PET-OMat-S (machine-learned potential) gives Ag2CuSn in P4/mmm an elastic constant C44 of 20.77 GPa, a Voigt-Reuss-Hill Poisson ratio ν_VRH of 0.396, a polycrystalline longitudinal elastic wave velocity vl of 3.360 km/s, a polycrystalline shear wave velocity of 1.392 km/s and a Debye temperature from elastic constants of 179.4 K.

vdW-DF2 gives Sc3Sn in Pm-3m an elastic constant C44 of 30.07 GPa, a Voigt-Reuss-Hill Poisson ratio ν_VRH of 0.317, a polycrystalline longitudinal elastic wave velocity vl of 4.616 km/s, a polycrystalline shear wave velocity of 2.388 km/s and a Debye temperature from elastic constants of 276.6 K.

PET-OMat-S (machine-learned potential) predicts that tetragonal LaFeCN in P4/nmm, tetragonal has an elastic constant C44 of 57.80 GPa, a Voigt-Reuss-Hill Poisson ratio ν_VRH of 0.323, a polycrystalline longitudinal elastic wave velocity vl of 5.875 km/s, a polycrystalline shear wave velocity of 3.004 km/s and a Debye temperature from elastic constants of 434.8 K.

PET-OMat-S (machine-learned potential) gives trigonal MgHg5S2Te4 in P3m1, trigonal an elastic constant C44 of 11.43 GPa, a Voigt-Reuss-Hill Poisson ratio ν_VRH of 0.340, a polycrystalline longitudinal elastic wave velocity vl of 2.829 km/s, a polycrystalline shear wave velocity of 1.393 km/s and a Debye temperature from elastic constants of 145.0 K.

MACE-MPA-0 (machine-learned potential) predicts that In2B6N5P3 in P3m1 has an elastic constant C44 of 50.25 GPa, a Voigt-Reuss-Hill Poisson ratio ν_VRH of 0.414, a polycrystalline longitudinal elastic wave velocity vl of 7.415 km/s, a polycrystalline shear wave velocity of 2.839 km/s and a Debye temperature from elastic constants of 440.6 K.

PET-OMat-S (machine-learned potential) gives tetragonal Hf6RuRh in I4/mmm, tetragonal an elastic constant C44 of 67.11 GPa, a Voigt-Reuss-Hill Poisson ratio ν_VRH of 0.305, a polycrystalline longitudinal elastic wave velocity vl of 3.938 km/s, a polycrystalline shear wave velocity of 2.084 km/s and a Debye temperature from elastic constants of 257.1 K.

PET-OMat-S (machine-learned potential) predicts that hexagonal Fe4ZnGaN2 in P-6m2, hexagonal (remark: doubtful: it relaxed to a cell whose proportions differ from the given one's by over 8%) has an elastic constant C44 of 70.74 GPa, a Voigt-Reuss-Hill Poisson ratio ν_VRH of 0.294, a polycrystalline longitudinal elastic wave velocity vl of 5.226 km/s, a polycrystalline shear wave velocity of 2.823 km/s and a Debye temperature from elastic constants of 424.9 K.

PET-MAD-S 1.6 (machine-learned potential) predicts that trigonal In2Al4As5P in P3m1, trigonal has an elastic constant C44 of 28.87 GPa, a Voigt-Reuss-Hill Poisson ratio ν_VRH of 0.274, a theoretical Vickers hardness (Hv, empirical model) of 5.273 GPa, a polycrystalline longitudinal elastic wave velocity vl of 5.142 km/s, a polycrystalline shear wave velocity of 2.870 km/s and a Debye temperature from elastic constants of 328.6 K.